Crystal & Space group & Theory & Remark & Result \\
\hline
Al2 Ga1 In3 P6 & No. 115 & HSE06 & - & theoretical largest eigenvalue gap in the neighborhood of the Fermi level 2.093 eV; theoretical E$_{LUMO}$ − E$_{HOMO}$ 2.093 eV \\
La3 O14 Ta2 Y3 & No. 6 & PBEsol & doubtful & effective mass of electrons 1.56 m_e \\